Computed values

Compound; Space group; Case; Functional; Remark; Result
single H atom trapped in an O vacancy in amorphous InGaZnO4, cooled at 270 K/ps; -; defect charge -1, Ga–H bond of 1.58 Å, H to nearest O 2.64 Å; DFT-r2SCAN; "a learned potential made the glass; this method's wavenumbers just missed their lab check"; "frequency of the highest harmonic H mode 1828 cm-1; QTAIM charge of H -0.45 e"
a single Ir adatom on bare α-MoO3(010); -; unreacted with the surface; r2SCAN+rVV10; this method missed its lab check; adsorption energy relative to the isolated gas-phase atom (positive = exothermic) 4.30 eV
Ta; Im-3m, cubic; ruthenium diffusing interstitially; DFT-r2SCAN; "not checked against measurements; a lower path may be missing; activation energies built on it missed their lab check"; migration energy for three-dimensional diffusion 0.33 eV
Cu2O(100) with a bridging OH density of 5.6 nm⁻², as a model of the native oxide on Cu; -; "reaction C6H6N* + H2O → aniline + OH* at a full inhibitor layer of aniline (bound by aniline + OH* → C6H6N* + H2O; 4.2 per nm²), 1.43 nm² supercell, gas pressure 10 Pa"; transition-state theory on r2SCAN+rVV10; "this method missed its lab check on layers' densities and losses; a higher saddle may lie on the way; an unconfirmed saddle; the top comes before the co-reactant splits; with estimated vibrations"; "Arrhenius parameter Ea for the rate constant from the adsorbed state at 250 °C 1.33 eV; log10(A / s⁻¹) for the reaction from the adsorbed state at 250 °C 14.6; log10 of the first-order rate constant for reaction of the adsorbed species, in s⁻¹, at 250 °C 1.9; log10 of the reaction probability per surface collision at 250 °C -11.2"
rock-salt MgO with 5 Be for Mg in 16 formula units; -; lowest arrangement found, stress-free, space group P1, pseudocubic axes a ≤ b ≤ c, single domain at 0 K and fixed strain; DFT (LDA); "not checked against measurements; the rock-salt cell is probably only metastable; r2SCAN+rVV10 misses the rise in permittivity seen in real (Be,Mg)O films"; "effective dielectric constant along the c axis over a ±1 MV/cm field range 10.0; induced polarisation along the c axis at 1 MV/cm 0.80 μC/cm2; ESD at 1 MV/cm along c 0.40 J/cm³"
otherwise H-covered Si(110); -; band of the Si-H stretch of SiH bonded to Ge (one mode per cell) at the reacting site after the step SiH2Cl* → SiH* + HCl(g) (at two bonded surface atoms (Ge-SiH2Cl and Ge-H)), 1.3 nm² cell; rev-vdW-DF2; the product may have lower forms; harmonic frequency ω 1937 cm-1
monoclinic (P21/c) Hf0.25Zr0.75O2 with Ge on 6.25% of the cation sites; -; stress-free, one quasi-random Zr23Hf7Ge2O64 cell; DFT (LDA); -; "mean static dielectric constant at fixed strain 18.9; smallest principal value of εr^S (static) 15.8; middle principal static relative permittivity at fixed strain 19.5; maximum principal static dielectric constant, strain-clamped 21.5"
wurtzite AlN with Mg on 25% of the cation sites and W on 8.33% of the cation sites; -; stress-free, one quasi-random Al32Mg12W4N48 cell, single domain; r2SCAN+rVV10; not checked against measurements; "e33 1.84 C/m²; e31 -0.53 C/m²; e15 -0.28 C/m²; clamped-film piezoelectric coefficient e31,f -1.31 C/m²"
clean W(110); -; "reaction Hf(MeCp)2Me(OMe) → Hf(MeCp)2(OMe)* + Me* (Hf(MeCp)2Me(OMe) = methoxo(methyl)bis(methylcyclopentadienyl)hafnium) at a full inhibitor layer of acetic acid (bound by AcOH → C2H3O2* + ½ H2; 7.4 per nm²), A = 1.48 nm² per cell"; optB88-vdW//r2SCAN+rVV10; "not checked against measurements; from a constrained structure, not a true saddle"; "transition-state energy referenced to the reactants at infinite separation 6.32 eV; shift of the transition-state energy by the inhibitor, inhibited less uninhibited surface, each at its best site 8.73 eV"
reaction HI* + O* → OH* + I* on Si-terminated hexagonal MoSi2(10-11); -; -; RPBE//rev-vdW-DF2; "not checked against measurements; the surface itself rearranges"; reaction energy at infinite separation of the adsorbed species -1.08 eV
O3 on the bare (010) surface of orthorhombic NiSi (Pnma, b the shortest lattice parameter); -; coverage 0.89 per nm², reacted: split into O (on Si) and 2 × O (on Ni and Si), 2 O-O bonds opened; rev-vdW-DF2; "not checked against measurements; the thin slab distorts; the surface is metastable, as it has a lower form; other products may be lower"; E_ads for reactive adsorption from the gas phase (negative if exothermic) -11.51 eV
isolated neutral Mn–Sb atom pair; -; lowest state found, referenced to the free atoms; scalar-relativistic r2SCAN; not checked against measurements; "pair potential V(r) at r = 0.3 Å 8105.1 eV; pair potential V(r) at r = 0.35 Å 5470.7 eV; pair potential V(r) at r = 0.4 Å 3832.2 eV; pair potential V(r) at r = 0.45 Å 2772.3 eV; pair potential V(r) at r = 0.5 Å 2026.7 eV; pair potential V(r) at r = 0.6 Å 1086.7 eV"
bare Mo(110); -; "reaction InMe3 → InMe2* + Me* (InMe3 = trimethylindium) at a full inhibitor layer of butanethiol (bound by BuSH → C4H9S* + ½ H2; 5.9 per nm²), less one molecule per cell,, 1.54 nm² cell, gas at 10 Pa"; transition-state theory on optB88-vdW//r2SCAN+rVV10; "not checked against measurements; from a constrained structure, not a true saddle; other bonds change too; the inhibitors move aside, over an unknown barrier; the top may be a constrained point on the way into the layer; with estimated vibrations"; decadic logarithm of the reverse reaction rate constant, k in s⁻¹, at 250 °C -1.6
dissociation of adsorbed CF3C(O)O into adsorbed CF3CO and O on Ir(211); -; -; optB88-vdW//rev-vdW-DF2; not checked against measurements; reaction energy at infinite separation of the adsorbed species -0.18 eV
the gas-phase dissociative ionization e⁻ + SiMe2(NHtBu) → SiMe(NHtBu)⁺ + CH3 + 2 e⁻; -; -; B2GP-PLYP-D3(BJ)//ωB97X-D3(BJ); not checked against measurements; reaction threshold energy from thermochemistry at 0 K 9.37 eV
Si-N bond breaking by HF(aq) plus H3O⁺(aq) in SiCN modeled as a Si(NH2)3-N(CH3)SiH3 cluster; -; 3 extra explicit H2O, [preassociated etchant] = 1 M, associative mechanism; ωB97M-V/SMD//B3LYP-D4; "this method missed its lab check; probably overstates the barrier, as another protonated group would leave first; a lower path may exist; ωB97M-V's Si-N barriers are far below those from measured etch rates"; "gas-phase electronic contribution to ΔG‡ at 25 °C 26.8 kJ/mol; ΔΔG‡_solv (continuum model, 25 °C) 25.7 kJ/mol; zero-point vibrational energy (ZPVE) contribution to the Gibbs energy of activation at 25 °C -7.7 kJ/mol; ΔH_therm contribution to ΔG‡(25 °C) 1.0 kJ/mol; entropy term (-TΔS) of the free energy barrier at 25 °C -3.8 kJ/mol"
amorphous In-Ga-Zn oxide (In:Ga:Zn = 3:1:1); -; "O atom (bonded to 2 Ga; 3.86 Å from the defect) at an O vacancy holding two H (charge +2; as one H on metal and a hydroxyl; the missing O was bonded to 3 In and 1 Ga; nearest metals Ga at 1.7 Å, In at 2.3 Å, In at 2.6 Å, In at 2.9 Å and In at 3.3 Å)"; DFT-r2SCAN; "such values missed their lab check; a learned potential made the glass"; "oxygen-17 quadrupolar coupling C_Q 4.86 MHz; quadrupole asymmetry parameter η 0.85"
C2H4 adsorbed on the hydroxylated α-Al2O3 (0001) surface (15.3 bridging OH nm⁻²); -; associative (non-dissociative) adsorption at 0.73 nm⁻²; r2SCAN+rVV10; -; "adsorbate net charge from Bader analysis 0.00 e; ΔE_vac on adsorption 0.04 eV"
TiCl4 adsorbed on bare GaSb(110); -; coverage 0.63 per nm², intact; r2SCAN+rVV10; this method missed its lab check; E_ads (negative for stable adsorption) -0.80 eV
amorphous HfO2 with 6.7 OH/nm²; -; "reaction [C4H9S]* + Hf(MeCp)2Me2 → Me* + [C4H9S]Hf(MeCp)2Me (Hf(MeCp)2Me2 = dimethylbis(methylcyclopentadienyl)hafnium) at a full inhibitor layer of butanethiol (bound by BuSH + OH* → C4H9S* + H2O; 3.3 per nm²), 1.19 nm² supercell, gas pressure 10 Pa"; transition-state theory on r2SCAN+rVV10; "not checked against measurements; an unconfirmed saddle; in the adsorbed product the ligand only bridges to the surface; one patch of a glass that a learned potential made; the separated products may be too high; with estimated vibrations"; "log10 of the net turnover frequency in s⁻¹ at 150 °C, neglecting competing reactions -12.1; log10 of the net turnover frequency in s⁻¹ at 250 °C, neglecting competing reactions -10.5; log10 of the net turnover frequency in s⁻¹ at 350 °C, neglecting competing reactions -9.4"
H interstitial near the amorphous Al2O3/amorphous InGa3Zn2O8 interface; -; distance to interface 1 = 1.9 Å, in a-Al2O3, CN(O) = 1 at q = +1, CN(Ga) = 1 at q = -1, EF - E_VBM(a-InGa3Zn2O8) = 0, μ referenced to H2 molecules; DFT-HSE06; "one site in one model; not checked against measurements"; formation energy (q = +1) -2.94 eV
single Ni atom on freestanding monolayer 1H-MoS2 with one Mo and three adjacent S atoms removed from the upper face; -; -; r2SCAN+rVV10; "not checked against measurements; the atom falls into the opening, which then holds it; leaving the opening costs more"; "penetration barrier from above, relative to the landing site 0.00 eV; Ea for penetration of the sheet from below, from the landing site 0.00 eV"
gaseous WO2(NH2)2⁺; -; doublet, cation of: diamidodioxotungsten; ωB97X-D3(BJ); -; "minimum Hirshfeld spin population on a single amido ligand 0.13; highest Hirshfeld spin population of any NH2 group 0.87"
clean Cu(111) vs. methylated amorphous SiO2 as a proxy for SiOCH, with Si-CH3 and OH densities of 2.8 and 1.4 nm⁻²; -; "initial uptake of HfCl4 after the inhibitor pyridine (100 Pa; a full layer wherever it stays), precursor pressure of 10 Pa"; transition-state theory on optB88-vdW//r2SCAN+rVV10 (no better than guessing on published processes); "r2SCAN+rVV10 missed its lab check on sticking probabilities; first steps on ideal surfaces, not a film's selectivity; one patch of a glass that a learned potential made; the limits are for a further step that takes 1 s or no time; the slab may have a lower form; this approach missed its lab check on selectivity; uptake on Cu(111) is rough"; "minimum log10 ratio of the uptake rate on Cu(111) to that on SiOCH at 150 °C -8.0; minimum log10 ratio of the uptake rate on Cu(111) to that on SiOCH at 250 °C -9.0; minimum log10 ratio of the uptake rate on Cu(111) to that on SiOCH at 350 °C -9.5; upper limit of the common logarithm of the uptake rate on Cu(111) divided by that on SiOCH, 150 °C 0.1; upper limit of the common logarithm of the uptake rate on Cu(111) divided by that on SiOCH, 250 °C 0.5; upper limit of the common logarithm of the uptake rate on Cu(111) divided by that on SiOCH, 350 °C 1.0"